First-principles data

binary-encounter-Bethe (BEB) theory on G0W0 levels//ωB97X-D3(BJ) predicts that gaseous LaH(OMe)2 (name: hydridodimethoxolanthanum) (remark: not checked against measurements) has a total electron impact ionisation cross-section at 10 eV of 0.541 Å², a total electron impact ionisation cross-section at 12 eV of 1.88 Å², a total electron impact ionisation cross-section at 15 eV of 3.78 Å², a total electron impact ionisation cross-section at 20 eV of 7.33 Å², a total electron impact ionisation cross-section at 30 eV of 12.0 Å² and a total electron impact ionisation cross-section at 50 eV of 16.0 Å².

binary-encounter-Bethe (BEB) theory on G0W0 levels//ωB97X-D3(BJ) gives gaseous WBr (name: tungsten monobromide) (remark: not checked against measurements) a total electron impact ionisation cross-section at 10 eV of 0.741 Å², a total electron impact ionisation cross-section at 12 eV of 2.06 Å², a total electron impact ionisation cross-section at 15 eV of 4.38 Å², a total electron impact ionisation cross-section at 20 eV of 7.16 Å², a total electron impact ionisation cross-section at 30 eV of 10.1 Å² and a total electron impact ionisation cross-section at 50 eV of 11.6 Å².

binary-encounter-Bethe (BEB) theory on Hartree-Fock orbitals with an ωB97M-V threshold gives gaseous RuH3 (name: ruthenium trihydride) (remark: not checked against measurements) a total electron impact ionisation cross-section at 10 eV of 0.115 Å².